DFT results

1. an O vacancy near the interface of orthorhombic HfO2(100) on amorphous SiO2, 5.7 Å into the amorphous SiO2 from interface 1, at a site bonded to 2 Si: HSE06 (remark: one site in one model; a metastable level; includes a wider rearrangement of the stack; not converged with the cell's size; this method missed its lab check) CTL (0/-1) relative to the o-HfO₂ VBM 5.59 eV, (0/-1) CTL below the CBM of orthorhombic HfO₂ 0.44 eV, thermodynamic transition level ε(0/-1) relative to the valence band maximum of amorphous SiO₂ 6.06 eV, trap level (0/-1) below EC of a-SiO₂ 1.41 eV, CTL (-1/-2) relative to the o-HfO₂ VBM 4.94 eV, (-1/-2) CTL below the CBM of orthorhombic HfO₂ 1.09 eV